{"compound": "low-density a-InGaZnO4 (ρ = 4.75 g/cm³)", "system": "H atom (neighbours In at 1.92 Å (which has 4 O), In at 1.97 Å (4 O); nearest O at 2.69 and 2.72 Å) at an O vacancy holding one H (charge +1; as H on metal; the missing O was bonded to 3 In; nearest metals In at 2.2 Å, In at 2.2 Å, In at 3.0 Å, Zn at 3.2 Å and In at 3.7 Å)", "method": "r2SCAN meta-GGA", "remark": "such values missed their lab check, which had only other elements; a learned potential made the glass", "²H QCC (C_Q) [MHz]": 0.048, "ηQ": 0.29}